Computed values

formula & space group & system & functional & remark & effective activation energy for diffusion along c via the Ru antisite-vacancy pair at 300 °C (formation + migration) [eV] & effective activation energy for diffusion along c via the Si antisite-vacancy pair at 300 °C (formation + migration) [eV] & effective activation energy for divacancy-mediated diffusion along the c axis at 300 °C (formation + migration) [eV] & Q$_{eff}$ (Si interstitial, ∥ c, 300 °C), formation plus migration [eV] \\
\hline
Ru$_{2}$Si & No. 62 & off-stoichiometric, +0.2 at.% Si & r2SCAN + dilute-defect thermodynamics & this method missed its lab check on diffusion in compounds; a lower path may exist & 8.70 & 2.32 & 5.96 & 3.19 \\